Calculated properties

According to r²SCAN, an In atom (neighbours O at 2.07, 2.11, 2.12, 2.18 and 2.52 Å; nearest metal In at 3.10 Å; 2.43 Å from the defect) at an O vacancy (charge +1; the missing O was bonded to 4 In; nearest metals In at 2.1 Å, In at 2.3 Å, In at 2.4 Å, In at 2.4 Å and Zn at 3.3 Å) in a-In-Zn-O (cation ratio In:Zn = 1:1) (remark: not checked against measurements; a learned potential made the glass; it may ionize in a larger cell; this method's Ga and In couplings were 30 to 70% too small in two measured radicals; the isotropic part lacks core polarization; this form is never the stable one in HSE06) has an isotropic hyperfine parameter a for In-115 of 230 MHz, an A_min(¹¹⁵In) (hyperfine principal value of smallest magnitude) of 226 MHz, an A_mid(¹¹⁵In) (hyperfine principal value of intermediate magnitude) of 227 MHz and a principal ¹¹⁵In hyperfine coupling constant of greatest magnitude of 237 MHz. According to LAK on r2SCAN geometries, an In atom (neighbours O at 2.08, 2.14, 2.16, 2.18 and 2.19 Å; nearest metal Zn at 2.93 Å; 3.89 Å from the defect) at an O vacancy holding one H (charge 0; as H on metal; the missing O was bonded to 1 In and 2 Zn; nearest metals Zn at 1.8 Å, In at 2.2 Å, Zn at 2.5 Å, Zn at 2.8 Å and Zn at 3.0 Å) in amorphous In-Ga-Zn oxide (In:Ga:Zn = 1:3:6) (remark: not checked against measurements; a learned potential made the glass; it may ionize in a larger cell; the isotropic part lacks core polarization; this form is never the stable one in HSE06) has an isotropic hyperfine parameter a for In-115 of 81.0 MHz, an A_min(¹¹⁵In) (hyperfine principal value of smallest magnitude) of 73.0 MHz, an A_mid(¹¹⁵In) (hyperfine principal value of intermediate magnitude) of 74.0 MHz and a principal ¹¹⁵In hyperfine coupling constant of greatest magnitude of 95.0 MHz. According to LAK on r2SCAN geometries, an In atom (neighbours O at 2.06, 2.10, 2.14, 2.15 and 2.16 Å; nearest metal Ga at 3.13 Å; 3.86 Å from the defect) at an O vacancy (charge +1; the missing O was bonded to 1 In and 2 Ga; nearest metals In at 2.1 Å, Ga at 2.3 Å, Ga at 2.4 Å, In at 3.1 Å and Ga at 3.5 Å) in amorphous In-Ga oxide (In:Ga = 1:2) (remark: not checked against measurements; a learned potential made the glass; the isotropic part lacks core polarization; this form is never the stable one in HSE06) has an isotropic hyperfine parameter a for In-115 of 57.1 MHz, an A_min(¹¹⁵In) (hyperfine principal value of smallest magnitude) of 56.3 MHz, an A_mid(¹¹⁵In) (hyperfine principal value of intermediate magnitude) of 56.8 MHz and a principal ¹¹⁵In hyperfine coupling constant of greatest magnitude of 58.1 MHz. At the LAK on r2SCAN geometries level, an In atom (neighbours O at 2.07, 2.13, 2.14, 2.16 and 2.31 Å; nearest metal Zn at 3.04 Å; 4.37 Å from the defect) at an O vacancy (charge +1; the missing O was bonded to 3 Zn; nearest metals Zn at 1.7 Å, Zn at 1.8 Å, Zn at 2.1 Å, Zn at 2.9 Å and Zn at 3.2 Å) in a-In-Zn-O (cation ratio In:Zn = 1:2) (remark: not checked against measurements; a learned potential made the glass; it may ionize in a larger cell; the isotropic part lacks core polarization; this form is never the stable one in HSE06) shows an isotropic hyperfine parameter a for In-115 of 58.8 MHz, an A_min(¹¹⁵In) (hyperfine principal value of smallest magnitude) of 57.7 MHz, an A_mid(¹¹⁵In) (hyperfine principal value of intermediate magnitude) of 58.2 MHz and a principal ¹¹⁵In hyperfine coupling constant of greatest magnitude of 60.4 MHz. According to LAK on r2SCAN geometries, an In atom (neighbours O at 2.14, 2.14, 2.15, 2.18 and 2.24 Å; nearest metal Zn at 3.08 Å; 2.29 Å from the defect) at an O vacancy (charge +1; the missing O was bonded to 2 In, 1 Ga and 1 Zn; nearest metals Ga at 1.9 Å, Zn at 2.0 Å, In at 2.2 Å, In at 2.3 Å and In at 3.7 Å) in a-InGaZnO4 cooled at a rate of 270 × 10¹² K/s (remark: not checked against measurements; a learned potential made the glass; it may ionize in a larger cell; the isotropic part lacks core polarization; this form is never the stable one in HSE06) has an isotropic hyperfine parameter a for In-115 of 670 MHz, an A_min(¹¹⁵In) (hyperfine principal value of smallest magnitude) of 657 MHz, an A_mid(¹¹⁵In) (hyperfine principal value of intermediate magnitude) of 659 MHz and a principal ¹¹⁵In hyperfine coupling constant of greatest magnitude of 694 MHz. At the r²SCAN level, an In atom (neighbours O at 1.97, 2.09, 2.10, 2.23 and 2.33 Å; nearest metal In at 3.13 Å; 2.97 Å from the defect) at interstitial H (charge 0; as H on metal; nearest metals Zn at 1.8 Å, In at 2.4 Å, Ga at 2.7 Å, In at 3.0 Å and Ga at 3.1 Å) in a-InGaZnO (In:Ga:Zn = 10:1:1) (remark: a learned potential made the glass; this method's Ga and In couplings were 30 to 70% too small in two measured radicals; the isotropic part lacks core polarization; this form is never the stable one in HSE06) shows an isotropic hyperfine parameter a for In-115 of -25.1 MHz, an A_min(¹¹⁵In) (hyperfine principal value of smallest magnitude) of -24.0 MHz, an A_mid(¹¹⁵In) (hyperfine principal value of intermediate magnitude) of -24.6 MHz and a principal ¹¹⁵In hyperfine coupling constant of greatest magnitude of -26.6 MHz. According to r²SCAN, an In atom (neighbours O at 2.10, 2.11, 2.14 and 2.18 Å; nearest metal Zn at 2.81 Å; 2.06 Å from the defect) with the most spin in its sphere at an O vacancy (charge +1; the missing O was bonded to 3 In and 1 Zn; nearest metals Zn at 1.9 Å, In at 2.1 Å, In at 2.4 Å, In at 2.7 Å and Zn at 3.6 Å) in a-InGaZnO (In:Ga:Zn = 1:1:2) (remark: not checked against measurements; a learned potential made the glass; it may ionize in a larger cell; this method's Ga and In couplings were 30 to 70% too small in two measured radicals; the isotropic part lacks core polarization; this form is never the stable one in HSE06) has an isotropic hyperfine parameter a for In-115 of 3529 MHz, an A_min(¹¹⁵In) (hyperfine principal value of smallest magnitude) of 3466 MHz, an A_mid(¹¹⁵In) (hyperfine principal value of intermediate magnitude) of 3471 MHz and a principal ¹¹⁵In hyperfine coupling constant of greatest magnitude of 3651 MHz. According to HSE06 on r2SCAN geometries, an In atom (neighbours O at 2.16, 2.21, 2.22, 2.24, 2.25 and 2.29 Å; nearest metal Ga at 3.13 Å; 4.91 Å from the defect) at an O vacancy (charge +1; the missing O was bonded to 1 In, 1 Ga and 1 Zn; nearest metals Zn at 1.7 Å, Ga at 2.0 Å, In at 2.2 Å, Ga at 2.8 Å and Zn at 3.5 Å) in amorphous In-Ga-Zn oxide (In:Ga:Zn = 2:1:1) (remark: not checked against measurements; a learned potential made the glass; it may ionize in a larger cell; this method's Ga and In couplings were 30 to 70% too small in two measured radicals; the isotropic part lacks core polarization; this form is never the stable one in HSE06) has an isotropic hyperfine parameter a for In-115 of 44.7 MHz, an A_min(¹¹⁵In) (hyperfine principal value of smallest magnitude) of 43.2 MHz, an A_mid(¹¹⁵In) (hyperfine principal value of intermediate magnitude) of 43.5 MHz and a principal ¹¹⁵In hyperfine coupling constant of greatest magnitude of 47.4 MHz. According to HSE06 on r2SCAN geometries, an In atom (neighbours O at 2.15, 2.15, 2.16, 2.19, 2.25 and 2.27 Å; nearest metal Ga at 3.24 Å; 3.62 Å from the defect) at an O vacancy holding one H (charge 0; as H on metal; the missing O was bonded to 3 In and 1 Ga; nearest metals In at 1.6 Å, Ga at 2.2 Å, In at 2.3 Å, In at 3.3 Å and Ga at 3.6 Å) in a-In-Ga-O (cation ratio In:Ga = 1:1) (remark: not checked against measurements; a learned potential made the glass; this method's Ga and In couplings were 30 to 70% too small in two measured radicals; the isotropic part lacks core polarization; this form is never the stable one in HSE06) has an isotropic hyperfine parameter a for In-115 of 29.8 MHz, an A_min(¹¹⁵In) (hyperfine principal value of smallest magnitude) of 27.8 MHz, an A_mid(¹¹⁵In) (hyperfine principal value of intermediate magnitude) of 28.0 MHz and a principal ¹¹⁵In hyperfine coupling constant of greatest magnitude of 33.8 MHz. According to HSE06 on r2SCAN geometries, an In atom (neighbours O at 2.12, 2.12 and 2.16 Å; H at 2.25 Å; nearest metal In at 3.11 Å; 1.95 Å from the defect) with the most spin in its sphere at an O vacancy holding one H (charge 0; as H on metal; the missing O was bonded to 3 In; nearest metals In at 2.0 Å, In at 2.2 Å, In at 2.4 Å, Zn at 3.4 Å and Zn at 3.5 Å) in a-InGaZnO (In:Ga:Zn = 3:1:2) (remark: not checked against measurements; a learned potential made the glass; it may ionize in a larger cell; this method's Ga and In couplings were 30 to 70% too small in two measured radicals; the isotropic part lacks core polarization; this form is never the stable one in HSE06) has an isotropic hyperfine parameter a for In-115 of 7302 MHz, an A_min(¹¹⁵In) (hyperfine principal value of smallest magnitude) of 7226 MHz, an A_mid(¹¹⁵In) (hyperfine principal value of intermediate magnitude) of 7234 MHz and a principal ¹¹⁵In hyperfine coupling constant of greatest magnitude of 7447 MHz. At the LAK on r2SCAN geometries level, an In atom (neighbours O at 2.14, 2.15, 2.17, 2.24 and 2.27 Å; nearest metal Zn at 3.13 Å; 4.27 Å from the defect) at interstitial H (charge 0; as H on metal; nearest metals Zn at 1.7 Å, Ga at 3.0 Å, Zn at 3.4 Å, In at 3.4 Å and In at 3.5 Å) in a-InGaZnO (In:Ga:Zn = 2:1:2) (remark: a learned potential made the glass; the structure isn't a minimum in HSE06; the isotropic part lacks core polarization; this form is never the stable one in HSE06) shows an isotropic hyperfine parameter a for In-115 of -20.4 MHz, an A_min(¹¹⁵In) (hyperfine principal value of smallest magnitude) of -17.6 MHz, an A_mid(¹¹⁵In) (hyperfine principal value of intermediate magnitude) of -21.4 MHz and a principal ¹¹⁵In hyperfine coupling constant of greatest magnitude of -22.1 MHz. According to r²SCAN, an In atom (neighbours O at 2.10, 2.12, 2.12, 2.26 and 2.32 Å; nearest metal In at 3.17 Å; 2.23 Å from the defect) with the most spin in its sphere at an O vacancy (charge +1; the missing O was bonded to 4 In; nearest metals In at 2.2 Å, In at 2.2 Å, In at 2.3 Å, In at 2.7 Å and In at 3.8 Å) in a-InGaZnO (In:Ga:Zn = 4:1:1) (remark: not checked against measurements; a learned potential made the glass; it may ionize in a larger cell; this method's Ga and In couplings were 30 to 70% too small in two measured radicals; the isotropic part lacks core polarization; this form is never the stable one in HSE06) has an isotropic hyperfine parameter a for In-115 of 1579 MHz, an A_min(¹¹⁵In) (hyperfine principal value of smallest magnitude) of 1542 MHz, an A_mid(¹¹⁵In) (hyperfine principal value of intermediate magnitude) of 1546 MHz and a principal ¹¹⁵In hyperfine coupling constant of greatest magnitude of 1648 MHz. According to r²SCAN, an In atom (neighbours O at 2.11, 2.19, 2.22, 2.23, 2.24 and 2.35 Å; nearest metal Ga at 3.00 Å; 6.24 Å from the defect) at an O vacancy holding one H (charge 0; as H on metal; the missing O was bonded to 3 In and 1 Zn; nearest metals In at 2.0 Å, In at 2.1 Å, Zn at 2.4 Å, Zn at 3.2 Å and Zn at 3.2 Å) in a-InGaZnO (In:Ga:Zn = 2:1:3) (remark: not checked against measurements; a learned potential made the glass; it may ionize in a larger cell; this method's Ga and In couplings were 30 to 70% too small in two measured radicals; the isotropic part lacks core polarization; this form is never the stable one in HSE06) has an isotropic hyperfine parameter a for In-115 of 75.3 MHz, an A_min(¹¹⁵In) (hyperfine principal value of smallest magnitude) of 75.1 MHz, an A_mid(¹¹⁵In) (hyperfine principal value of intermediate magnitude) of 75.2 MHz and a principal ¹¹⁵In hyperfine coupling constant of greatest magnitude of 75.5 MHz. According to HSE06 on r2SCAN geometries, an In atom (neighbours O at 2.04, 2.08, 2.16 and 2.51 Å; nearest metal In at 3.10 Å; 1.86 Å from the defect) with the most spin in its sphere at an O vacancy (charge +1; the missing O was bonded to 3 In and 1 Ga; nearest metals In at 1.9 Å, In at 2.1 Å, Ga at 2.2 Å, In at 2.7 Å and Ga at 3.3 Å) in a-In-Ga-O (cation ratio In:Ga = 2:1) (remark: not checked against measurements; a learned potential made the glass; this method's Ga and In couplings were 30 to 70% too small in two measured radicals; the isotropic part lacks core polarization; this form is never the stable one in HSE06) has an isotropic hyperfine parameter a for In-115 of 3653 MHz, an A_min(¹¹⁵In) (hyperfine principal value of smallest magnitude) of 3557 MHz, an A_mid(¹¹⁵In) (hyperfine principal value of intermediate magnitude) of 3562 MHz and a principal ¹¹⁵In hyperfine coupling constant of greatest magnitude of 3841 MHz. According to LAK on r2SCAN geometries, an In atom (neighbours O at 2.07, 2.07, 2.09, 2.12 and 2.50 Å; nearest metal Zn at 3.13 Å; 3.57 Å from the defect) at interstitial H (charge 0; as H on metal; nearest metals Zn at 1.7 Å, Zn at 1.7 Å, Zn at 2.6 Å, Zn at 2.8 Å and Zn at 2.9 Å) in amorphous In-Zn oxide (In:Zn = 1:5) (remark: a learned potential made the glass; the isotropic part lacks core polarization; this form is never the stable one in HSE06) has an isotropic hyperfine parameter a for In-115 of -36.2 MHz, an A_min(¹¹⁵In) (hyperfine principal value of smallest magnitude) of -35.5 MHz, an A_mid(¹¹⁵In) (hyperfine principal value of intermediate magnitude) of -36.1 MHz and a principal ¹¹⁵In hyperfine coupling constant of greatest magnitude of -37.0 MHz. At the LAK on r2SCAN geometries level, an In atom (neighbours O at 2.11, 2.16, 2.19, 2.30, 2.31 and 2.33 Å; nearest metal Zn at 3.01 Å; 4.56 Å from the defect) at an O vacancy (charge +1; the missing O was bonded to 1 Ga and 2 Zn; nearest metals Zn at 1.8 Å, Ga at 1.9 Å, Zn at 2.3 Å, Zn at 3.5 Å and Zn at 3.6 Å) in amorphous In-Ga-Zn oxide (In:Ga:Zn = 1:1:4) (remark: not checked against measurements; a learned potential made the glass; the isotropic part lacks core polarization; this form is never the stable one in HSE06) shows an isotropic hyperfine parameter a for In-115 of 40.6 MHz, an A_min(¹¹⁵In) (hyperfine principal value of smallest magnitude) of 37.5 MHz, an A_mid(¹¹⁵In) (hyperfine principal value of intermediate magnitude) of 38.0 MHz and a principal ¹¹⁵In hyperfine coupling constant of greatest magnitude of 46.1 MHz. According to LAK on r2SCAN geometries, an In atom (neighbours O at 2.12, 2.15, 2.16, 2.18 and 2.25 Å; H at 2.12 Å; nearest metal In at 3.19 Å; 2.12 Å from the defect) at interstitial H (charge 0; as H on metal; nearest metals Zn at 1.7 Å, In at 2.1 Å, Zn at 3.0 Å, Zn at 3.3 Å and In at 3.4 Å) in a-In-Zn-O (cation ratio In:Zn = 2:1) (remark: a learned potential made the glass; the structure isn't a minimum in HSE06; the isotropic part lacks core polarization; this form is never the stable one in HSE06) has an isotropic hyperfine parameter a for In-115 of -208 MHz, an A_min(¹¹⁵In) (hyperfine principal value of smallest magnitude) of -181 MHz, an A_mid(¹¹⁵In) (hyperfine principal value of intermediate magnitude) of -218 MHz and a principal ¹¹⁵In hyperfine coupling constant of greatest magnitude of -224 MHz. According to HSE06 on r2SCAN geometries, an In atom (neighbours O at 2.08, 2.08, 2.17, 2.22 and 2.29 Å; H at 2.38 Å; nearest metal Ga at 3.06 Å; 2.38 Å from the defect) at an O vacancy holding two H (charge +1; as H2; the missing O was bonded to 1 In and 2 Ga; nearest metals Ga at 1.9 Å, Ga at 2.2 Å, In at 2.4 Å, Ga at 3.3 Å and Ga at 3.6 Å) in amorphous In-Ga oxide (In:Ga = 1:5) (remark: not checked against measurements; a learned potential made the glass; this method's Ga and In couplings were 30 to 70% too small in two measured radicals; the isotropic part lacks core polarization; this form is never the stable one in HSE06) has an isotropic hyperfine parameter a for In-115 of 210 MHz, an A_min(¹¹⁵In) (hyperfine principal value of smallest magnitude) of 195 MHz, an A_mid(¹¹⁵In) (hyperfine principal value of intermediate magnitude) of 197 MHz and a principal ¹¹⁵In hyperfine coupling constant of greatest magnitude of 239 MHz. According to r²SCAN, an In atom (neighbours O at 2.11, 2.13, 2.14, 2.15 and 2.16 Å; nearest metal Zn at 3.03 Å; 3.25 Å from the defect) at an O vacancy (charge +1; the missing O was bonded to 1 In, 1 Ga and 1 Zn; nearest metals Ga at 1.7 Å, In at 2.0 Å, Zn at 2.3 Å, In at 3.2 Å and Zn at 3.4 Å) in a-InGaZnO (In:Ga:Zn = 4:2:3) (remark: not checked against measurements; a learned potential made the glass; this method's Ga and In couplings were 30 to 70% too small in two measured radicals; the isotropic part lacks core polarization; this form is never the stable one in HSE06) has an isotropic hyperfine parameter a for In-115 of -26.0 MHz, an A_min(¹¹⁵In) (hyperfine principal value of smallest magnitude) of -24.9 MHz, an A_mid(¹¹⁵In) (hyperfine principal value of intermediate magnitude) of -25.7 MHz and a principal ¹¹⁵In hyperfine coupling constant of greatest magnitude of -27.4 MHz. According to HSE06 on r2SCAN geometries, an In atom (neighbours O at 2.02, 2.07, 2.18 and 2.42 Å; nearest metal In at 3.15 Å; 2.07 Å from the defect) with the most spin in its sphere at an O vacancy (charge +1; the missing O was bonded to 4 In; nearest metals In at 1.9 Å, In at 2.1 Å, In at 2.3 Å, In at 2.8 Å and Zn at 3.8 Å) in a-InGaZnO (In:Ga:Zn = 3:1:1) (remark: not checked against measurements; a learned potential made the glass; the structure isn't a minimum in HSE06; this method's Ga and In couplings were 30 to 70% too small in two measured radicals; the isotropic part lacks core polarization; this form is never the stable one in HSE06) has an isotropic hyperfine parameter a for In-115 of 2124 MHz, an A_min(¹¹⁵In) (hyperfine principal value of smallest magnitude) of 2049 MHz, an A_mid(¹¹⁵In) (hyperfine principal value of intermediate magnitude) of 2052 MHz and a principal ¹¹⁵In hyperfine coupling constant of greatest magnitude of 2271 MHz. According to r²SCAN, an In atom (neighbours O at 2.08, 2.08, 2.09 and 2.09 Å; nearest metal Zn at 3.08 Å; 4.33 Å from the defect) at an O vacancy (charge +1; the missing O was bonded to 1 In and 3 Zn; nearest metals In at 1.9 Å, Zn at 2.0 Å, Zn at 2.1 Å, Zn at 2.3 Å and Zn at 3.4 Å) in a-In-Zn-O (cation ratio In:Zn = 1:3) (remark: not checked against measurements; a learned potential made the glass; it may ionize in a larger cell; this method's Ga and In couplings were 30 to 70% too small in two measured radicals; the isotropic part lacks core polarization; this form is never the stable one in HSE06) has an isotropic hyperfine parameter a for In-115 of 130 MHz, an A_min(¹¹⁵In) (hyperfine principal value of smallest magnitude) of 128 MHz, an A_mid(¹¹⁵In) (hyperfine principal value of intermediate magnitude) of 129 MHz and a principal ¹¹⁵In hyperfine coupling constant of greatest magnitude of 132 MHz. At the LAK on r2SCAN geometries level, an In atom (neighbours O at 2.07, 2.15, 2.17, 2.20, 2.28 and 2.30 Å; nearest metal Zn at 2.90 Å; 3.91 Å from the defect) at interstitial H (charge 0; as H on metal; nearest metals Zn at 1.6 Å, Zn at 1.8 Å, Zn at 2.4 Å, Zn at 3.2 Å and Zn at 3.3 Å) in amorphous In-Ga-Zn oxide (In:Ga:Zn = 5:1:6) (remark: a learned potential made the glass; the structure isn't a minimum in HSE06; the isotropic part lacks core polarization; this form is never the stable one in HSE06) shows an isotropic hyperfine parameter a for In-115 of -40.7 MHz, an A_min(¹¹⁵In) (hyperfine principal value of smallest magnitude) of -40.1 MHz, an A_mid(¹¹⁵In) (hyperfine principal value of intermediate magnitude) of -40.5 MHz and a principal ¹¹⁵In hyperfine coupling constant of greatest magnitude of -41.7 MHz. At the r²SCAN level, an In atom (neighbours O at 2.13, 2.16, 2.17 and 2.37 Å; nearest metal Ga at 3.19 Å; 2.07 Å from the defect) with the most spin in its sphere at an O vacancy (charge +1; the missing O was bonded to 1 In and 2 Ga; nearest metals In at 2.1 Å, Ga at 2.1 Å, Ga at 2.8 Å, Ga at 3.2 Å and Ga at 3.3 Å) in a-InGaZnO (In:Ga:Zn = 1:3:2) (remark: not checked against measurements; a learned potential made the glass; it may ionize in a larger cell; this method's Ga and In couplings were 30 to 70% too small in two measured radicals; the isotropic part lacks core polarization; this form is never the stable one in HSE06) shows an isotropic hyperfine parameter a for In-115 of 4822 MHz, an A_min(¹¹⁵In) (hyperfine principal value of smallest magnitude) of 4773 MHz, an A_mid(¹¹⁵In) (hyperfine principal value of intermediate magnitude) of 4777 MHz and a principal ¹¹⁵In hyperfine coupling constant of greatest magnitude of 4915 MHz. According to LAK on r2SCAN geometries, an In atom (neighbours O at 2.12, 2.15, 2.17, 2.21 and 2.38 Å; H at 2.08 Å; nearest metal Ga at 2.92 Å; 2.08 Å from the defect) at an O vacancy holding one H (charge 0; as H on metal; the missing O was bonded to 2 In, 1 Ga and 1 Zn; nearest metals In at 1.9 Å, In at 2.0 Å, In at 2.6 Å, In at 2.8 Å and Ga at 3.4 Å) in a-InGaZnO (In:Ga:Zn = 2:3:1) (remark: not checked against measurements; a learned potential made the glass; the isotropic part lacks core polarization; this form is never the stable one in HSE06) has an isotropic hyperfine parameter a for In-115 of 27.5 MHz, an A_min(¹¹⁵In) (hyperfine principal value of smallest magnitude) of 26.7 MHz, an A_mid(¹¹⁵In) (hyperfine principal value of intermediate magnitude) of 26.9 MHz and a principal ¹¹⁵In hyperfine coupling constant of greatest magnitude of 28.9 MHz.